Within MACE-MPA-0 (machine-learned potential), Ge substituting for Si in KAlSiO4 [P31c] (1 in 6) is found to have a substitution energy of 3.68 eV.

Within DFT (PBEsol), Zr at the Ta position (ZrTa) in orthorhombic ordered Ta0.5Nb0.5P [Imm2, No. 44] (substituted fraction x = 1/9) is found to have a substitution energy of -0.42 eV.

Fe at the Mn position (FeMn) in tetragonal MnZnS2 [P4/mmm, No. 123] (substituted fraction x = 1/8) was studied in DFT-LDA, where its substitution energy equals 0.48 eV.

Substitutional P (PC) in diamond (carbon) (substituted fraction x = 1/32) was studied in WC (remark: doubtful: it includes the strain energy of another functional's geometry), where its substitution energy equals 6.09 eV.

Br at the Se position (BrSe) (site 4 of 7) in monoclinic ordered HfSe1.75Te0.25 [Pm, No. 6] (substituted fraction x = 1/14) was studied in DFT (PBE) (remark: doubtful: it includes the strain energy of another functional's geometry), where its substitution energy equals 0.06 eV.

Within DFT (PBE), Br at the Se position (BrSe) (next to 4 Zn) in orthorhombic ordered Cd0.25Zn0.75Se [Pmm2, No. 25] (biaxial ε_∥ = +1.2% in (100) ({110} in cubic indices), 1/16 substitution) (remark: doubtful) is found to have a substitution energy of 0.94 eV.

Bi at the Si position (BiSi) in edgarbaileyite (Hg6Si2O7) (substituted fraction x = 1/4) was studied in DFT (PBEsol) (remark: doubtful), where its substitution energy equals 7.14 eV.

Within DFT (PBE), Pb at the Li position (PbLi) (site 1 of 2) in rhombohedral Li2NbBiO6 [R3, No. 146] (substituted fraction x = 1/14) (remark: doubtful: it includes the strain energy of another functional's geometry) is found to have a substitution energy of 0.88 eV.

Pb at the Sr position (PbSr) in cubic strontium titanate [Pm-3m, No. 221] (substituted fraction x = 1/7) was studied in SevenNet-0 (machine-learned potential), where its substitution energy equals 4.25 eV.

Within DFT (PBE), Sb at the Si position (SbSi) (site 2 of 4) in monoclinic Zr4RuPt3Si4 [Pm, No. 6] (substituted fraction x = 1/8) is found to have a substitution energy of 1.35 eV.

As at the S position (AsS) (site 1 of 4) in hexagonal TaMo3S8 [P-6m2, No. 187] (substituted fraction x = 1/24) was studied in rev-vdW-DF2 (remark: doubtful: it includes the strain energy of another functional's geometry), where its substitution energy equals 2.57 eV.

Within DFT (PBE), As at the Si position (AsSi) in cubic strontium disilicide [P4132, No. 213] (substituted fraction x = 1/16) is found to have a substitution energy of -0.15 eV.

Sn at the Ga position (SnGa) in trigonal ordered CuIn0.5Ga0.5O2 [P-3m1, No. 164] (substituted fraction x = 1/4) was studied in DFT (PBE), where its substitution energy equals 1.10 eV.

Sn at the Ga position (SnGa) in tetragonal ordered In0.75Ga0.25P0.5As0.5 [P-4m2, No. 115] (substituted fraction x = 1/4) was studied in MACE-MPA-0 (machine-learned potential), where its substitution energy equals 0.87 eV.

Within r2SCAN meta-GGA, Sn at the Ge position (SnGe) (site 2 of 3) in monoclinic ordered Si2.5Ge1.5C [Cm, No. 8] (substituted fraction x = 1/9) is found to have a substitution energy of 1.38 eV.

Within vdW-DF2, Ti at the Hf position (TiHf) in trigonal hafnium ditelluride [P-3m1, No. 164] (substituted fraction x = 1/9) (remark: doubtful: it includes the strain energy of another functional's geometry) is found to have a substitution energy of 0.59 eV.